According to HSE06-D3(BJ)//r2SCAN+rVV10, the reaction CH3* + H* → CH4(g) (recombinative desorption) at two neighbouring atoms of a step's edge (Si-CH3 and Si-H) on otherwise H-covered 4H-SiC(000-1) with bilayer steps (2.62 nm² cell) (remark: r2SCAN+rVV10 missed its lab check on barriers; a spin crossing wasn't calculated; a state with two lone dangling bonds may have a lower, spin-polarized form) has a barrier height of 3.59 eV.
At the optB88-vdW level, PH3 adsorbed on bare C54-TiSi2(001) (coverage 0.64 per nm², reacted: split into PH2 (on Si and Ti) and H (on Si and Ti), 1 P-H bond opened) (remark: not checked against measurements; the thin slab distorts; the surface is metastable, as it has a lower form; other products may be lower) shows an adsorption energy with surface reaction, referenced to the gas-phase molecule (exothermic negative) of -1.37 eV.